* LiAsO3 (lithium metaarsenate) (C2/m, monoclinic): PBEsol net magnetization 0.00 μB per atom
* LiTcP (P4/nmm): PBEsol shear modulus 38 GPa, modulus of elasticity 99 GPa
* Li4CdZnIn4Se4S6 (P21/m, monoclinic): r2SCAN+rVV10 calculated band gap 1.86 eV
* W3SbSe5 (Cm): r2SCAN+rVV10 heat of formation -0.37 eV per atom
* AuPO3 (Pmma, orthorhombic): r2SCAN+rVV10 mean atomic volume 13.2 Å³ per atom
* CoSbSe (Pmn21): r2SCAN+rVV10 mean atomic volume 18.3 Å³ per atom
* LiSiO(OH)3 (Pc, monoclinic), (110) face: r2SCAN+D4 E_surf 0.54 J/m^2
* cesium gallium aluminum selenide (Cs2GaAlSe4) (C2, monoclinic): r²SCAN net magnetization 0.00 μB per atom